Computed values

We ran PBEsol on CuIn2Sn2 [C2/c] (-1% biaxial strain in the (100) plane) and found that its theoretical E_gap is 0.0 eV.